Calculated properties

Q: What does r²SCAN+rVV10 give for K2Mg2W2O9 [P321]?
A: The calculated band gap is 4.07 eV.

Q: What does G0W0@r²SCAN give for KB2F7 [Pa-3] (start: r²SCAN)?
A: The smallest vertical quasi-particle gap at the G₀W₀ level with an r²SCAN reference is 14.15 eV and the r2SCAN-based G0W0 direct–fundamental gap difference is 0.01 eV.